Simulation summary

When Sr2V(BO3)2 (space group R-3m, No. 166) is calculated with r2SCAN+U, the electric field gradient (EFG) Vzz at oxygen nuclei is -6.32 ×10²¹ V/m², the η of the EFG at O is 0.61, the absolute value of eQV_zz/h at the oxygen nucleus is 3.91 MHz and the highest O NQR frequency is 1.10 MHz.
We ran r2SCAN on Ba2SrUO6 (space group Fm-3m, No. 225) and found that its electric field gradient (EFG) Vzz at barium nuclei is 0.00 ×10²¹ V/m², its electric field gradient (EFG) Vzz at strontium nuclei is 0.00 ×10²¹ V/m², its electric field gradient (EFG) Vzz at uranium nuclei is 0.00 ×10²¹ V/m², its electric field gradient (EFG) Vzz at oxygen nuclei is -1.28 ×10²¹ V/m², its η of the EFG at O is 0.00 and its absolute value of eQV_zz/h at the oxygen nucleus is 0.794 MHz.
We ran r2SCAN+rVV10 on α-diantimony tritelluride and found that its electric field gradient (EFG) Vzz at antimony nuclei is 0.98 ×10²¹ V/m², its η of the EFG at Sb is 0.00, its absolute value of eQV_zz/h at the antimony nucleus is 12.8 MHz and its highest Sb NQR frequency is 3.85 MHz.
When Rb2CaSnO4 (space group I-4, No. 82) is calculated with r2SCAN, the electric field gradient (EFG) Vzz at oxygen nuclei is 8.11 ×10²¹ V/m², the η of the EFG at O is 0.31, the absolute value of eQV_zz/h at the oxygen nucleus is 5.02 MHz and the highest O NQR frequency is 1.48 MHz.
We ran r2SCAN on B3AsO6 (space group C2/c) and found that its electric field gradient (EFG) Vzz at arsenic nuclei is -31.1 ×10²¹ V/m², its η of the EFG at As is 0.53, its absolute value of eQV_zz/h at the arsenic nucleus is 234 MHz and its highest As NQR frequency is 122 MHz.
We ran r2SCAN+rVV10 on Rb2ZnCrS4 (space group Fddd, No. 70) and found that its electric field gradient (EFG) Vzz at sulfur nuclei is -5.62 ×10²¹ V/m², its η of the EFG at S is 0.11, its absolute value of eQV_zz/h at the sulfur nucleus is 9.43 MHz and its highest S NQR frequency is 4.72 MHz.
When Mo4ZnAlC2 (space group P-6m2, No. 187) is calculated with r2SCAN, the electric field gradient (EFG) Vzz at zinc nuclei is -5.56 ×10²¹ V/m², the η of the EFG at Zn is 0.00, the absolute value of eQV_zz/h at the zinc nucleus is 16.4 MHz, the highest Zn NQR frequency is 4.92 MHz, the electric field gradient (EFG) Vzz at aluminum nuclei is -3.90 ×10²¹ V/m² and the η of the EFG at Al is 0.00.
We ran r2SCAN on YNpO4(OH)2 (space group P-1, No. 2) and found that its electric field gradient (EFG) Vzz at yttrium nuclei is -7.22 ×10²¹ V/m², its η of the EFG at Y is 0.88, its electric field gradient (EFG) Vzz at neptunium nuclei is -63.9 ×10²¹ V/m², its η of the EFG at Np is 0.38, its electric field gradient (EFG) Vzz at hydrogen nuclei is 4.04 ×10²¹ V/m² and its η of the EFG at H is 0.05.
We ran r2SCAN on CsKTcF6 (space group P-31c, No. 163) and found that its electric field gradient (EFG) Vzz at cesium nuclei is -0.117 ×10²¹ V/m², its η of the EFG at Cs is 0.00, its absolute value of eQV_zz/h at the cesium nucleus is 0.0097 MHz, its highest Cs NQR frequency is 0.0021 MHz, its electric field gradient (EFG) Vzz at potassium nuclei is 2.26 ×10²¹ V/m² and its η of the EFG at K is 0.00.
We ran r2SCAN on Sc6Co5Al7 (space group P6_3/mcm, No. 193) and found that its electric field gradient (EFG) Vzz at scandium nuclei is 1.39 ×10²¹ V/m², its η of the EFG at Sc is 0.39, its absolute value of eQV_zz/h at the scandium nucleus is 7.42 MHz and its highest Sc NQR frequency is 1.56 MHz.
When La3Sb2S (space group Fddd, No. 70) is calculated with r2SCAN+rVV10, the electric field gradient (EFG) Vzz at sulfur nuclei is -0.65 ×10²¹ V/m², the η of the EFG at S is 0.43, the absolute value of eQV_zz/h at the sulfur nucleus is 1.09 MHz and the highest S NQR frequency is 0.559 MHz.
We ran r2SCAN on Y2Co2B2CN (space group P4mm, No. 99) and found that its electric field gradient (EFG) Vzz at nitrogen nuclei is -0.16 ×10²¹ V/m², its η of the EFG at N is 0.00, its absolute value of eQV_zz/h at the nitrogen nucleus is 0.078 MHz and its highest N NQR frequency is 0.059 MHz.
When K3NaP2O7 (space group C2221) is calculated with r2SCAN, the electric field gradient (EFG) Vzz at sodium nuclei is 1.32 ×10²¹ V/m², the η of the EFG at Na is 0.27, the absolute value of eQV_zz/h at the sodium nucleus is 3.33 MHz, the highest Na NQR frequency is 1.69 MHz, the electric field gradient (EFG) Vzz at phosphorus nuclei is 6.72 ×10²¹ V/m² and the η of the EFG at P is 0.12.
We ran r2SCAN on Cs4UO2(CO3)3 (space group C2/c, No. 15) and found that its electric field gradient (EFG) Vzz at uranium nuclei is 92.3 ×10²¹ V/m² and its η of the EFG at U is 0.00.
When Fr2RbYF6 (space group Fm-3m, No. 225) is calculated with r2SCAN, the electric field gradient (EFG) Vzz at francium nuclei is 0.00 ×10²¹ V/m², the electric field gradient (EFG) Vzz at rubidium nuclei is 0.00 ×10²¹ V/m², the electric field gradient (EFG) Vzz at yttrium nuclei is 0.00 ×10²¹ V/m², the electric field gradient (EFG) Vzz at fluorine nuclei is -0.26 ×10²¹ V/m² and the η of the EFG at F is 0.00.
When hexagonal beta-cuprous thiocyanate is calculated with r2SCAN, the electric field gradient (EFG) Vzz at nitrogen nuclei is -3.56 ×10²¹ V/m², the η of the EFG at N is 0.00, the absolute value of eQV_zz/h at the nitrogen nucleus is 1.76 MHz, the highest N NQR frequency is 1.32 MHz, the electric field gradient (EFG) Vzz at sulfur nuclei is 21.4 ×10²¹ V/m² and the η of the EFG at S is 0.00.
When Sc5NS4 (space group I4/m, No. 87) is calculated with r2SCAN, the electric field gradient (EFG) Vzz at nitrogen nuclei is 2.66 ×10²¹ V/m², the η of the EFG at N is 0.00, the absolute value of eQV_zz/h at the nitrogen nucleus is 1.32 MHz, the highest N NQR frequency is 0.987 MHz, the electric field gradient (EFG) Vzz at sulfur nuclei is 1.16 ×10²¹ V/m² and the η of the EFG at S is 0.55.
We ran r2SCAN on Sc2Cu2Ag (space group P4/mbm, No. 127) and found that its electric field gradient (EFG) Vzz at scandium nuclei is 1.87 ×10²¹ V/m², its η of the EFG at Sc is 1, its absolute value of eQV_zz/h at the scandium nucleus is 9.95 MHz, its highest Sc NQR frequency is 1.90 MHz, its electric field gradient (EFG) Vzz at copper nuclei is 4.64 ×10²¹ V/m² and its η of the EFG at Cu is 0.27.
We ran r2SCAN on Ca2NbIr3 (space group P6_3/mmc, No. 194) and found that its electric field gradient (EFG) Vzz at calcium nuclei is 2.06 ×10²¹ V/m², its η of the EFG at Ca is 0.00, its absolute value of eQV_zz/h at the calcium nucleus is 2.03 MHz, its highest Ca NQR frequency is 0.435 MHz, its electric field gradient (EFG) Vzz at niobium nuclei is -14.6 ×10²¹ V/m² and its η of the EFG at Nb is 0.00.
We ran r2SCAN on CaHf4Rh5 (space group P4/mmm, No. 123) and found that its electric field gradient (EFG) Vzz at calcium nuclei is -3.57 ×10²¹ V/m², its η of the EFG at Ca is 0.00, its absolute value of eQV_zz/h at the calcium nucleus is 3.52 MHz and its highest Ca NQR frequency is 0.755 MHz.
When Y2CoGa (space group P2_1/m, No. 11) is calculated with r2SCAN, the electric field gradient (EFG) Vzz at cobalt nuclei is -6.77 ×10²¹ V/m², the η of the EFG at Co is 0.09, the absolute value of eQV_zz/h at the cobalt nucleus is 68.8 MHz, the highest Co NQR frequency is 14.7 MHz, the electric field gradient (EFG) Vzz at gallium nuclei is 4.50 ×10²¹ V/m² and the η of the EFG at Ga is 0.49.
When Rb4LaCe3S8 (space group R-3m) is calculated with r2SCAN+rVV10, the electric field gradient (EFG) Vzz at lanthanum nuclei is 6.53 ×10²¹ V/m², the η of the EFG at La is 0.00, the absolute value of eQV_zz/h at the lanthanum nucleus is 32.5 MHz and the highest La NQR frequency is 6.97 MHz.
When Rb5(HF2)F4·2H2O (space group Pccn, No. 56) is calculated with r2SCAN, the electric field gradient (EFG) Vzz at oxygen nuclei is -11.4 ×10²¹ V/m², the η of the EFG at O is 0.94, the absolute value of eQV_zz/h at the oxygen nucleus is 7.08 MHz and the highest O NQR frequency is 1.89 MHz.
When Ni8B2As (space group C2/m, No. 12) is calculated with r2SCAN, the electric field gradient (EFG) Vzz at boron nuclei is -0.18 ×10²¹ V/m², the η of the EFG at B is 0.68, the absolute value of eQV_zz/h at the boron nucleus is 0.173 MHz, the highest B NQR frequency is 0.093 MHz, the electric field gradient (EFG) Vzz at arsenic nuclei is 7.43 ×10²¹ V/m² and the η of the EFG at As is 0.37.
We ran r2SCAN+rVV10 on C12H10Br2FeN2O6 (space group P21/c) and found that its electric field gradient (EFG) Vzz at nitrogen nuclei is -7.29 ×10²¹ V/m², its η of the EFG at N is 0.15, its absolute value of eQV_zz/h at the nitrogen nucleus is 3.60 MHz, its highest N NQR frequency is 2.84 MHz, its electric field gradient (EFG) Vzz at iron nuclei is 17.4 ×10²¹ V/m² and its η of the EFG at Fe is 0.58.
When Ba2AlRuO6 (space group Fm-3m, No. 225) is calculated with r2SCAN, the electric field gradient (EFG) Vzz at barium nuclei is 0.31 ×10²¹ V/m², the η of the EFG at Ba is 0.00, the absolute value of eQV_zz/h at the barium nucleus is 1.76 MHz, the highest Ba NQR frequency is 0.880 MHz, the electric field gradient (EFG) Vzz at aluminum nuclei is -0.187 ×10²¹ V/m² and the η of the EFG at Al is 0.00.
We ran r2SCAN on melilite-type Sr2ZnGe2OS6 and found that its electric field gradient (EFG) Vzz at strontium nuclei is 2.18 ×10²¹ V/m², its η of the EFG at Sr is 0.98, its absolute value of eQV_zz/h at the strontium nucleus is 16.1 MHz, its highest Sr NQR frequency is 2.46 MHz, its electric field gradient (EFG) Vzz at zinc nuclei is -0.95 ×10²¹ V/m² and its η of the EFG at Zn is 0.00.
We ran r2SCAN on Y2Pd12Ga7 (space group P-3) and found that its electric field gradient (EFG) Vzz at yttrium nuclei is -3.34 ×10²¹ V/m² and its η of the EFG at Y is 0.00.
When Sc2Pt4AlSn (space group Amm2, No. 38) is calculated with r2SCAN, the electric field gradient (EFG) Vzz at aluminum nuclei is -1.06 ×10²¹ V/m², the η of the EFG at Al is 0.93, the absolute value of eQV_zz/h at the aluminum nucleus is 3.77 MHz, the highest Al NQR frequency is 1.01 MHz, the electric field gradient (EFG) Vzz at tin nuclei is 16.2 ×10²¹ V/m² and the η of the EFG at Sn is 0.19.
We ran r2SCAN on elemental tin (space group I4_1/amd, No. 141) and found that its electric field gradient (EFG) Vzz at tin nuclei is 10.4 ×10²¹ V/m² and its η of the EFG at Sn is 0.10.
When Bi3TeO7 (space group C222_1, No. 20) is calculated with r2SCAN, the electric field gradient (EFG) Vzz at tellurium nuclei is 7.32 ×10²¹ V/m² and the η of the EFG at Te is 0.17.
We ran r2SCAN on CaRuF6 (space group R-3) and found that its electric field gradient (EFG) Vzz at calcium nuclei is -1.13 ×10²¹ V/m², its η of the EFG at Ca is 0.11, its absolute value of eQV_zz/h at the calcium nucleus is 1.12 MHz, its highest Ca NQR frequency is 0.240 MHz, its electric field gradient (EFG) Vzz at ruthenium nuclei is 25.0 ×10²¹ V/m² and its η of the EFG at Ru is 0.05.